LC-ωPBE predicts that a neutral He interstitial in Ag2AlAsS4 (P1) (simulation box of 32 atoms) has a calculated widest gap near the Fermi level of 7.175 eV and a calculated gap between filled and empty levels of 7.175 eV.
DFT (PBEsol) predicts that Y2Ni4CuAs3 (P-4m2) has a density of states within about 0.4 eV of the Fermi level of 0.568 states/eV per atom.
HSE06 hybrid DFT predicts that a (110)-oriented surface of PbHfO3 (lead hafnium oxide) (C2/m) (11.2 Å thin film) has a surface energy of 0.49 J/m².
DFT (PBEsol) predicts that the W-Fe-Ir compound WFeIr2 (P4/mmm) has a density of states within about 0.4 eV of the Fermi level of 0.696 states/eV per atom.